Simulation summary

| Formula | Space group | Case | Method | Remark | Result |
|---|---|---|---|---|---|
| NaReO4 | P3121 | - | HSE06 hybrid DFT | - | computed least direct gap 6.16 eV |
| orthorhombic ZnCrF₇ | Imma, #74 | - | r²SCAN+U | - | density 3.35 g/cm³; energy above competing phases 11 meV/atom |
| ScSn2NbO6 | R3m | - | r2SCAN meta-GGA | - | magnetic moment 0.00 μB per atom |
| Li2Ni3O3F2 | I4/mmm | - | r²SCAN+U | - | formation energy -1.97 eV per atom |
| Ni2GaAl | Fm-3m | compare: mixture | LDA against the same mixture | - | energy in LDA above the mixture of its competing phases 5 meV per atom |
| trigonal CrOs | P3̄m1, #164 | spin polarization neglected | DFT (PBE) | - | density 15.13 g/cm³; cohesive energy 6.08 eV/atom; states at Fermi level 1.01 per eV per atom |
| tetragonal Pt₂GaI₇ | I4₁, #80 | compare: mixture | LDA against the same mixture | - | energy in LDA above the mixture of its competing phases 100 meV per atom |
| monoclinic K₃NaFeCl₆ | C2/m, #12 | - | r²SCAN+U+rVV10 | - | formation energy -1.83 eV per atom |
| BaYCuCoO5 | P4/nmm | - | r2SCAN meta-GGA | - | magnetic moment 0.00 μB per atom |
| rhombohedral RbV(CO₃)₂ | R3̄m, #166 | - | r²SCAN+rVV10 | - | largest atomic moment 1.52 μB; magnetisation 0.00 T |
| tetragonal MgAu₂O₄ | I4₁, #80 | spin polarization neglected | r2SCAN meta-GGA | - | density 9.61 g/cm³; cohesive energy 3.82 eV/atom |
| monoclinic Cu₃Cl₄ | P2₁/c, #14 | - | r2SCAN meta-GGA | the magnetic order is undecided | largest atomic moment 0.34 μB; magnetisation 0.08 T; size of the spin polarisation at Fermi level 99 %; lead of parallel spins over the best other order 2 meV per magnetic atom |
| tetragonal Ba₂Cu₃O₄Cl₂ | I4/mmm, #139 | - | r2SCAN meta-GGA | - | density 4.66 g/cm³; energy above competing phases -2 meV/atom; cohesive energy 4.48 eV/atom |
| HgAl2CrF8 | Cmmm | - | HSE06 hybrid DFT | - | largest atomic moment 2.97 μB; magnetisation 0.00 T; lead of parallel spins over the best other order -116 meV per magnetic atom |
| monoclinic lithium iron silicate (Li₂FeSiO₄) | P2₁/c, #14 | - | r²SCAN+U | - | density 3.22 g/cm³; energy above competing phases -23 meV/atom |
| trigonal beryllium sulfate (BeSO₄) | P3₁21, #152 | - | DFT (PBE) | - | computed least direct gap 6.84 eV |
| monoclinic OsP₄H₄ | C2/m, #12 | - | r2SCAN meta-GGA | - | computed band gap 0.00 eV |
| hexagonal CaAs | P6̄2m, #189 | - | r²SCAN+rVV10 | - | bulk modulus 52 GPa |
| monoclinic ZnBeS₂ | Cm, #8 | start: r²SCAN | G0W0@r²SCAN | - | least direct gap by G0W0 from r2SCAN 5.17 eV; excess of the least direct gap over the band gap by G0W0 from r2SCAN 0.06 eV |
| KNbMnH6 | C2/c | - | r2SCAN meta-GGA | - | magnetic moment 0.00 μB per atom |
| hexagonal KLi₂Fe₆Ge₄ | P6/mmm, #191 | - | r2SCAN meta-GGA | - | magnetic moment 0.00 μB per atom |
| orthorhombic MnFeRu₆ | Cmcm, #63 | - | DFT (PBEsol) | - | magnetic moment 0.00 μB per atom |
| tetragonal MgZr₂Ni₂ | P4/mbm, #127 | compare: mixture | RPBE against the same mixture | - | energy in RPBE above the mixture of its competing phases -11 meV per atom |
| hexagonal NbVCo₂Sn₂ | P6₃/mmc, #194 | - | r2SCAN meta-GGA | - | density 8.85 g/cm³; energy above competing phases 151 meV/atom; cohesive energy 4.56 eV/atom; states at Fermi level 0.38 per eV per atom |
| orthorhombic Mg₅Ag | Pmmn, #59 | - | r2SCAN meta-GGA | - | volume 20.6 Å³ per atom |
| Ca2ThSe6 | I41/amd | no spin | r²SCAN+rVV10 | - | formation energy -1.56 eV per atom |
| K4CaU3O12 | Im-3m | - | r2SCAN meta-GGA | - | density 5.75 g/cm³; energy above competing phases -19 meV/atom; cohesive energy 5.86 eV/atom |
| monoclinic K₄Ni₃O₇ | C2, #5 | - | r²SCAN+U | - | magnetic moment 0.00 μB per atom |
| Sr3La6Co2N9 | I4/mmm | - | DFT (PBE) | - | formation energy -0.96 eV per atom |
| rhombohedral PbPdBr₆ | R3̄, #148 | - | r²SCAN+rVV10 | - | magnetic moment 0.00 μB per atom |
| KNaCrO4 | P-3 | - | r2SCAN meta-GGA | - | computed band gap 3.47 eV |
| orthorhombic CrCoRu₂P₂ | Pmn2₁, #31 | - | DFT-LDA | - | magnetic moment 0.00 μB per atom |